First-principles data

PBE predicts that the (11-20) surface of Ga2NAs in R3m (7.3 Å film) has a calculated direct gap E_g,dir of 0.568 eV. MACE-MPA-0 (machine-learned potential) gives the (010) facet of Co1 Ge1 Pt1 Si1 in Pmc2₁ (thickness t = 12.1 Å) a surface energy per unit area of 1.61 J/m^2. optB88-vdW predicts that the Se_S[0] defect in S1 Se3 W2 in P1̄ (24-atom cell, chemical potentials of the pure elements) (remark: doubtful: it includes the strain energy of another functional's geometry) has a defect formation energy of 0.82 eV. r2SCAN+D3(BJ) predicts that the W_Mo[0] defect (next to 6 S) in Mo1 S3 Se1 W1 in P3m1 (36-site supercell) has an average outward displacement of the defect's nearest neighbors of -0.003 Å and a largest displacement magnitude among host-lattice atoms of 0.006 Å. HSE06 predicts that the (11-20) surface of GaAl4P5 in R3m (5.8 Å film) has an ionization potential of 6.06 eV. AM05 gives La1 S1 Sb1 Zn1 in P4/nmm a DOS near E_F (about ±0.4 eV) of 0.126 states/eV per atom. MACE-MPA-0 (machine-learned potential) predicts that Sc2InAl3N6 in P3m1 has a compression modulus of 156 GPa. PET-OMat-S (machine-learned potential) predicts that a sheet of Mo1 Te8 W3 has a max. Γ phonon freq. (computed cell) of 272.7 cm^-1. PW91 gives the (111) facet of L12 LaSn₃ (thickness t = 8.2 Å) a work function φ of 3.83 eV. LDA (VWN) predicts that Ge in P6₃/mmc has a DOS near E_F (about ±0.2 eV) of 0.444 states/eV per atom and an average band velocity magnitude at E_F of 12.35 10⁵ m/s. PBEsol predicts that Pb2Si4C3Ge3 in Cm has a DOS near E_F (about ±0.4 eV) of 0.287 states/eV per atom. PBE gives the Si_Ta[0] defect in C6 Si5 Ta1 in P3m1 (48-atom cell, chemical potentials of the pure elements) a defect formation energy of -0.42 eV. HSE06 predicts that a sheet of S2 Se2 Sn1 Zr1 in Pm (2-layer slab) (remark: doubtful) has an ionization potential of 6.43 eV. PBE gives Cd1 Mg2 O6 Zn3 in Cm a formation enthalpy of -1.70 eV atom⁻¹. MACE-MPA-0 (machine-learned potential) gives the In_Zn defect (site 1 of 2) in Cd2 S3 Zn1 in P3m1 (1 out of 6) an energy of substitution of 0.60 eV. PBE gives the Zr_Lu defect in H3 Lu1 O3 in P6₃ (1 out of 4) a M_tot per cell of 0.958 μB and a largest on-site spin moment of 0.037 μB. RPBE predicts that the (11-20) surface of O3-NaScO2 in R-3m (9.4 Å film) has an ionization potential of 4.09 eV. r²SCAN predicts that the (010) surface of Ag2Ni3Sn2 in Cm (4.0 Å film) has an avg. NN distance r_NN of 2.451 Å, a geometric slab thickness excluding atomic radii of 2.799 Å and a shortest interatomic distance d_min of 2.329 Å. PBE predicts that a neutral Pb vacancy in PbTiO3 in P4mm (30-atom cell, from the pure elements) (remark: doubtful: it includes the strain energy of another functional's geometry) has a defect formation energy of 3.63 eV. PBEsol predicts that the Cu_Au defect (5-fold site) in Al2 Au2 Th1 in Cmme (1 out of 12) has an energy of substitution of 0.93 eV. PBE gives N5 Ti4 Zr1 in R3̄m (remark: doubtful: it includes the strain energy of another functional's geometry) a formation enthalpy of -1.75 eV atom⁻¹. rSCAN predicts that the (010) surface of thenardite (Na2SO4) in Fddd (12.2 Å film) has an E_vac − E_CBM of 1.71 eV. PBEsol gives the Ge_Al defect (site 1 of 2) in dhcp Al (+2% biaxial strain in the (0001) plane, 1/36 doping) an energy of substitution of 0.32 eV. HSEsol gives the (112̄0) facet of As2 In3 P1 in P3m1 (thickness t = 6.4 Å) an E_vac − E_CBM of 4.49 eV. PBEsol gives B2 MgAg an a-axis lattice constant of 3.283 Å, a D_calc of 6.205 g/cc, an avg. NN distance r_NN of 2.843 Å and an average distance between Ag and its 8 nearest neighbours of 2.843 Å. Experimentally, it has a = 3.287 Å (CsCl type (B2)) and a density of 6.089 g/cm³ (beta', single crystal, 150 K). PBE predicts that Hg2ZnCdTe4 in I-42m has a D_calc of 6.551 g/cc, an avg. NN distance r_NN of 2.754 Å, an a-axis lattice constant of 6.514 Å, a c of 13.02 Å, an average distance between Zn and its 4 nearest neighbours of 2.685 Å and an average distance between Cd and its 4 nearest neighbours of 2.864 Å. r2SCAN+D3(BJ) gives Br5 Cl1 Cs2 Pb2 in I4/mmm (remark: doubtful: it includes the strain energy of another functional's geometry) a formation enthalpy of -1.68 eV atom⁻¹. MACE-MPA-0 (machine-learned potential) gives Al2 As5 B2 In4 Sb3 in Amm2 a longitudinal sound velocity v_l (polycrystalline) of 3.973 km/s, a v_t (polycrystal) of 1.944 km/s and a Debye temperature derived from elastic moduli of 220.0 K. r2SCAN+D3(BJ) gives a sheet of S2 Se4 Sn3 in C2/m (1 monolayer) a cleaving energy of 0.29 J/m^2. r²SCAN gives As1 Hg1 O6 Sb1 in P312 a formation enthalpy of -1.25 eV atom⁻¹. HSEsol predicts that La1 N2 Y1 in P4/mmm (remark: doubtful: it includes the strain energy of another functional's geometry) has a LaN–YN mixing energy (Fm3̄m endmembers as reference) of 96.34 meV per atom. PBEsol predicts that the Ga_Ge defect (site 3 of 3) in Ge1 Si3 in P3m1 (1 out of 9) has a calculated energy gap between occupied and unoccupied states of 0.000 eV.